First-principles data

Within DFT-r2SCAN, the (100) surface of AlPS4 (I-4) (5.5 Å film) is found to have a conduction band minimum below the vacuum level of 3.15 eV.
Within r²SCAN+D3(BJ), a free-standing 2D crystal of Ga₄SeS₃ (Cm) (1 ML) (remark: doubtful) is found to have a conduction band minimum below the vacuum level of 3.56 eV.
Within DFT-r2SCAN, the (112̄0) facet of NaLaOSe (R3m) (8.0 Å thick film) is found to have a conduction band minimum below the vacuum level of 1.97 eV.
Within DFT-PBEsol, the (100) facet of MgSiO₃ (C2/m) (6.2 Å thick film) is found to have a conduction band minimum below the vacuum level of 2.87 eV.
Within DFT-r2SCAN, the (0001) facet of hexagonal GdCl₃ (8.1 Å thick film) is found to have a conduction band minimum below the vacuum level of 4.44 eV.
The (100) facet of SnGe (Pmm2) (hydrogen-terminated film, 11.0 Å thick) was studied in DFT-PBE, where its conduction band minimum below the vacuum level equals 4.16 eV.
A free-standing 2D crystal of WMoSe₂Te₂ was studied in DFT-PBE (remark: doubtful), where its conduction band minimum below the vacuum level equals 4.09 eV.
Within HSE03, the (100) facet of t-ZrO₂ (10.9 Å thick film) (remark: doubtful: the cells may differ in a second way, such as a distortion that only some of them made, so their differences needn't come from the stated change) is found to have a conduction band minimum below the vacuum level of 1.95 eV. In experiments on ZrO2 (phase not stated), the electron affinity is 2.4 eV.